β-Sn$_3$N$_4$ [P6$_3$/m, no. 176] (ε$_{biax}$ = +3% in the (0001) plane) was studied in PBEsol, where its cell length a equals 9.096 Å, its length of lattice vector c equals 3.385 Å, its crystallographic density D$_x$ equals 5.643 g/cm3, its nearest-neighbor distance averaged over all atoms equals 2.051 Å, its shortest Sn–neighbor distance in the first coordination shell equals 2.049 Å and its longest Sn–X distance (X = first-shell neighbor) equals 2.085 Å. Experiment gives unstrained Sn3N4 (γ, spinel, Fd-3m) a density of 7.42 g/cm³.

GeGa$_2$S$_4$ [R$\bar{3}$m, no. 166] (at 2 gigapascals) was studied in rev-vdW-DF2, where its cell length a equals 3.594 Å, its length of lattice vector c equals 34.61 Å, its crystallographic density D$_x$ equals 4.379 g/cm3, its nearest-neighbor distance averaged over all atoms equals 2.463 Å, its shortest S–neighbor distance in the first coordination shell equals 2.358 Å and its longest S–X distance (X = first-shell neighbor) equals 2.675 Å.

Within PBE, Ga$_2$InScO$_6$ [R3, no. 146] is found to have a cell length a of 5.277 Å, a length of lattice vector c of 14.11 Å, a crystallographic density D$_x$ of 5.786 g/cm3, a nearest-neighbor distance averaged over all atoms of 2.027 Å, a shortest In–neighbor distance in the first coordination shell of 2.115 Å and a longest In–X distance (X = first-shell neighbor) of 2.305 Å.

Within PBEsol, 4H-SiC (ε_[0001] = -2%, uniaxial) is found to have a cell length a of 3.084 Å, a length of lattice vector c of 9.875 Å, a crystallographic density D$_x$ of 3.274 g/cm3, a nearest-neighbor distance averaged over all atoms of 1.867 Å, a shortest Si–neighbor distance in the first coordination shell of 1.865 Å and a longest Si–X distance (X = first-shell neighbor) of 1.881 Å. Measurements on unstrained SiC (4-layer polytype, P63mc) find a density of 3.21 g/cm³ (ceramic, sintered, mixed 4H/6H, powder with 0.6 wt% O). Measurements on unstrained SiC (4H, P63mc) find a = 3.081, c = 10.085 Å.

TiZr$_4$HfN$_6$ [Cm, no. 8] was studied in PBE, where its cell length a equals 12.16 Å, its b equals 3.153 Å, its length of lattice vector c equals 7.700 Å, its crystallographic density D$_x$ equals 8.000 g/cm3, its nearest-neighbor distance averaged over all atoms equals 2.245 Å and its ∠(a, c) of the conventional cell equals 108.3 °.

Within PBEsol, ordered CuScS$_{1.5}$Se$_{0.5}$ [C2, no. 5] (ε_[100] = -1%, uniaxial) is found to have a cell length a of 12.36 Å, a b of 5.535 Å, a length of lattice vector c of 5.363 Å, a crystallographic density D$_x$ of 3.890 g/cm3, a nearest-neighbor distance averaged over all atoms of 2.335 Å and a shortest Cu–neighbor distance in the first coordination shell of 2.273 Å.

ordered Ge$_{0.5}$Si$_{0.5}$O$_2$ [C222$_1$, no. 20] (ε$_{biax}$ = +0.5% in the (010) plane) was studied in PBEsol, where its cell length a equals 7.100 Å, its b equals 7.062 Å, its length of lattice vector c equals 7.042 Å, its crystallographic density D$_x$ equals 3.098 g/cm3, its nearest-neighbor distance averaged over all atoms equals 1.648 Å and its shortest Si–neighbor distance in the first coordination shell equals 1.628 Å.

Mn2NiSi [I-4m2] was studied in PBEsol (remark: doubtful), where its cell length a equals 3.567 Å, its length of lattice vector c equals 6.795 Å, its crystallographic density D$_x$ equals 7.556 g/cm3 and its nearest-neighbor distance averaged over all atoms equals 2.463 Å.

Within r2SCAN, WCa$_3$O$_6$ [R$\bar{3}$, no. 148] (ε$_{biax}$ = +1% in the (0001) plane) is found to have a cell length a of 9.484 Å, a length of lattice vector c of 10.88 Å, a crystallographic density D$_x$ of 4.702 g/cm3, a nearest-neighbor distance averaged over all atoms of 2.047 Å, a shortest W–neighbor distance in the first coordination shell of 1.936 Å and a longest W–X distance (X = first-shell neighbor) of 1.943 Å.

Within PBE, TiSiO$_4$ [I4$_1$md, no. 109] is found to have a cell length a of 6.249 Å, a length of lattice vector c of 5.746 Å, a crystallographic density D$_x$ of 4.143 g/cm3, a nearest-neighbor distance averaged over all atoms of 1.803 Å, a shortest O–neighbor distance in the first coordination shell of 1.753 Å and a longest O–X distance (X = first-shell neighbor) of 1.979 Å.

ordered Ba$_{0.75}$Sr$_{0.25}$SnO$_3$ [Pmm2, no. 25] was studied in PBEsol, where its cell length a equals 5.803 Å, its b equals 8.188 Å, its length of lattice vector c equals 5.828 Å, its crystallographic density D$_x$ equals 6.994 g/cm3, its nearest-neighbor distance averaged over all atoms equals 2.185 Å and its shortest Sr–neighbor distance in the first coordination shell equals 2.603 Å.

Within r2SCAN+rVV10, Al$_3$B$_4$N$_7$ [Cm, no. 8] (at 2 gigapascals) is found to have a cell length a of 7.306 Å, a b of 6.192 Å, a length of lattice vector c of 7.261 Å, a crystallographic density D$_x$ of 2.581 g/cm3, a nearest-neighbor distance averaged over all atoms of 1.516 Å and a shortest N–neighbor distance in the first coordination shell of 1.413 Å.

CrVW$_2$N$_4$ [Pmm2, no. 25] was studied in PBE, where its cell length a equals 2.805 Å, its b equals 11.09 Å, its length of lattice vector c equals 4.836 Å, its crystallographic density D$_x$ equals 11.63 g/cm3, its nearest-neighbor distance averaged over all atoms equals 2.109 Å and its shortest N–neighbor distance in the first coordination shell equals 2.074 Å.

Al$_2$Ga$_3$InN$_6$ [P3m1, no. 156] (ε$_{biax}$ = -1.2% in the (0001) plane) was studied in PBE, where its cell length a equals 3.204 Å, its length of lattice vector c equals 15.98 Å, its crystallographic density D$_x$ equals 5.399 g/cm3, its nearest-neighbor distance averaged over all atoms equals 1.946 Å, its shortest N–neighbor distance in the first coordination shell equals 1.900 Å and its longest N–X distance (X = first-shell neighbor) equals 2.196 Å.

Within PBE+D3(BJ), 1T-HfSe$_2$ [P$\bar{3}$m1, no. 164] is found to have a cell length a of 3.715 Å, a length of lattice vector c of 6.078 Å, a crystallographic density D$_x$ of 7.689 g/cm3, a nearest-neighbor distance averaged over all atoms of 2.666 Å, a shortest Se–neighbor distance in the first coordination shell of 2.666 Å and a longest Se–X distance (X = first-shell neighbor) of 2.666 Å. In the lab, it shows a = 3.741 Å (CdI2 type) and a density of 7.46 g/cm³.

NiPtIr$_2$Si$_4$ [Pm, no. 6] (ε$_{biax}$ = +2.4% in the (100) plane) was studied in PBEsol, where its cell length a equals 5.241 Å, its b equals 3.582 Å, its length of lattice vector c equals 6.125 Å, its crystallographic density D$_x$ equals 10.84 g/cm3, its nearest-neighbor distance averaged over all atoms equals 2.401 Å and its shortest Pt–neighbor distance in the first coordination shell equals 2.403 Å.

Within PBE, GaCoCr$_2$ [Fm$\bar{3}$m, no. 225] (at 6 gigapascals) is found to have a cell length a of 5.840 Å, a crystallographic density D$_x$ of 7.757 g/cm3, a nearest-neighbor distance averaged over all atoms of 2.529 Å, a shortest Co–neighbor distance in the first coordination shell of 2.529 Å, a longest Co–X distance (X = first-shell neighbor) of 2.529 Å and a relative change in volume ΔV/V$_0$ of -3.485 %.

Within PBE+D3(BJ), WTi2ReS8 [P-6m2] is found to have a cell length a of 3.233 Å, a length of lattice vector c of 23.40 Å, a crystallographic density D$_x$ of 5.662 g/cm3 and a nearest-neighbor distance averaged over all atoms of 2.407 Å.

Within PBE, In$_3$Ag$_7$ [P3m1, no. 156] (ε_[0001] = +1.6%, uniaxial) (remark: doubtful: the k-mesh, or the interpolation on it, may be too coarse) is found to have a cell length a of 3.038 Å, a length of lattice vector c of 25.54 Å, a crystallographic density D$_x$ of 8.942 g/cm3, a nearest-neighbor distance averaged over all atoms of 2.971 Å, a shortest In–neighbor distance in the first coordination shell of 3.038 Å and a longest In–X distance (X = first-shell neighbor) of 3.817 Å.

Mg$_4$As$_2$O$_9$ [P$\bar{3}$c1, no. 165] (ε$_{biax}$ = -3.6% in the (0001) plane) was studied in PBE, where its cell length a equals 4.885 Å, its length of lattice vector c equals 13.95 Å, its crystallographic density D$_x$ equals 4.505 g/cm3, its nearest-neighbor distance averaged over all atoms equals 1.874 Å, its shortest Mg–neighbor distance in the first coordination shell equals 1.979 Å and its longest Mg–X distance (X = first-shell neighbor) equals 2.176 Å.

CuPt-ordered In$_{0.5}$Ga$_{0.5}$Sb [R3m, no. 160] (ε$_{biax}$ = -0.8% in the (0001) plane) was studied in PBE, where its cell length a equals 4.498 Å, its length of lattice vector c equals 22.34 Å, its crystallographic density D$_x$ equals 5.450 g/cm3, its nearest-neighbor distance averaged over all atoms equals 2.727 Å, its shortest Sb–neighbor distance in the first coordination shell equals 2.686 Å and its longest Sb–X distance (X = first-shell neighbor) equals 2.855 Å.

NbTaO$_5$ [P2$_1$/m, no. 11] (ε$_{biax}$ = +2.4% in the (001) plane) was studied in PBEsol, where its cell length a equals 3.935 Å, its b equals 7.897 Å, its length of lattice vector c equals 6.709 Å, its crystallographic density D$_x$ equals 5.895 g/cm3, its nearest-neighbor distance averaged over all atoms equals 1.948 Å and its shortest Ta–neighbor distance in the first coordination shell equals 1.924 Å.

Within PBE, Mo$_3$Ti$_2$NbN$_6$ [P3m1, no. 156] (at 7.5 gigapascals) is found to have a cell length a of 2.975 Å, a length of lattice vector c of 15.37 Å, a crystallographic density D$_x$ of 7.897 g/cm3, a nearest-neighbor distance averaged over all atoms of 2.121 Å, a shortest Ti–neighbor distance in the first coordination shell of 2.061 Å and a longest Ti–X distance (X = first-shell neighbor) of 2.105 Å.

Within PBEsol, InTlK$_2$O$_2$Se$_2$ [Pmm2, no. 25] is found to have a cell length a of 3.614 Å, a b of 4.241 Å, a length of lattice vector c of 27.46 Å, a crystallographic density D$_x$ of 4.635 g/cm3, a nearest-neighbor distance averaged over all atoms of 2.385 Å and a shortest Se–neighbor distance in the first coordination shell of 2.582 Å.

A sheet of PbSnI6 was studied in PBEsol, where its cell length a equals 7.585 Å, its nearest-neighbor distance averaged over all atoms equals 2.914 Å, its thickness t measured between outermost atomic centres equals 3.430 Å, its shortest Sn–neighbor distance in the first coordination shell equals 2.874 Å and its longest Sn–X distance (X = first-shell neighbor) equals 2.878 Å.

ordered Ta$_{0.5}$Nb$_{0.5}$O$_2$ [Cmmm, no. 65] was studied in PBE, where its cell length a equals 7.036 Å, its b equals 7.042 Å, its length of lattice vector c equals 2.906 Å, its crystallographic density D$_x$ equals 7.792 g/cm3 and its nearest-neighbor distance averaged over all atoms equals 2.029 Å.

La2RuAlO6 [P4/mmm] (at 3 GPa) was studied in PBEsol, where its cell length a equals 3.839 Å, its length of lattice vector c equals 7.663 Å, its crystallographic density D$_x$ equals 7.380 g/cm3, its nearest-neighbor distance averaged over all atoms equals 2.049 Å, its shortest Al–neighbor distance in the first coordination shell equals 1.835 Å and its longest Al–X distance (X = first-shell neighbor) equals 1.919 Å.

Within PBEsol, Ga3Al3N4P2 [Cm] (-3.6% biaxial strain in the (001) plane) is found to have a cell length a of 11.83 Å, a b of 3.243 Å, a length of lattice vector c of 8.371 Å, a crystallographic density D$_x$ of 4.379 g/cm3, a nearest-neighbor distance averaged over all atoms of 1.972 Å and a shortest Al–neighbor distance in the first coordination shell of 1.877 Å.

MoZrK$_2$O$_6$ [P4/mmm, no. 123] (at 2 gigapascals) was studied in r2SCAN, where its cell length a equals 4.025 Å, its length of lattice vector c equals 8.104 Å, its crystallographic density D$_x$ equals 4.569 g/cm3, its nearest-neighbor distance averaged over all atoms equals 2.129 Å, its shortest O–neighbor distance in the first coordination shell equals 1.848 Å and its longest O–X distance (X = first-shell neighbor) equals 2.013 Å.

Within PBE, Sn$_2$Mn$_3$Ti$_3$ [P$\bar{6}$m2, no. 187] (ε_[0001] = +0.5%, uniaxial) (remark: doubtful) is found to have a cell length a of 5.813 Å, a length of lattice vector c of 4.518 Å, a crystallographic density D$_x$ of 6.855 g/cm3, a nearest-neighbor distance averaged over all atoms of 2.784 Å, a shortest Ti–neighbor distance in the first coordination shell of 2.748 Å and a longest Ti–X distance (X = first-shell neighbor) of 3.064 Å.

ordered Ba$_{0.5}$Sr$_{0.5}$MnO$_3$ [P6$_3$/mmc, no. 194] was studied in PBE+U, where its cell length a equals 5.627 Å and its length of lattice vector c equals 9.253 Å.

SnGe$_4$Si [C2, no. 5] was studied in PBEsol, where its cell length a equals 8.467 Å, its b equals 8.488 Å, its length of lattice vector c equals 7.175 Å, its crystallographic density D$_x$ equals 5.633 g/cm3, its nearest-neighbor distance averaged over all atoms equals 2.471 Å and its ∠(a, c) of the conventional cell equals 90.26 °.